Computed values

Q: What does optB88-vdW give for Nb2Ru(001) surface (space group I4/mmm, tetragonal) (14.4 Å thick film) (remark: doubtful: it includes the strain energy of another functional's geometry)?
A: The surface energy σ is 3.16 J m-2.

Q: What does r2SCAN give for SnGeBi2Se5(010) surface (space group Cm, monoclinic) (11.6 Å thick film)?
A: The surface energy σ is 0.13 J m-2.

Q: What does PET-OMAD-S (machine-learned potential) give for La2AgGa2(100) surface (space group P4/mbm, tetragonal) (7.1 Å thick film)?
A: The surface energy σ is 0.97 J m-2.

Task: estimate the r2SCAN result for the (110) surface of thortveitite-type Sc2Ge2O7 (space group C2/m) (10.3 Å film).
Answer: surface energy σ 0.97 J m-2

Q: What does HISS give for the (11-20) surface of Y2CuAl3 (space group P3m1) (6.6 Å film) (remark: doubtful: it includes the strain energy of another functional's geometry)?
A: The surface energy σ is 1.39 J m-2.

Q: What does PET-OMAD-S (machine-learned potential) give for Zr2MoGe6(001) surface (space group C222, orthorhombic) (6.9 Å thick film)?
A: The surface energy σ is 1.53 J m-2.

Q: What does r2SCAN give for the (100) surface of LaCoAl (space group Pbcm) (16.7 Å film)?
A: The surface energy σ is 0.69 J m-2.

Q: What does PBEsol give for Fe7Si(100) surface (space group I4/mmm, tetragonal) (3.9 Å thick film)?
A: The surface energy σ is 2.72 J m-2.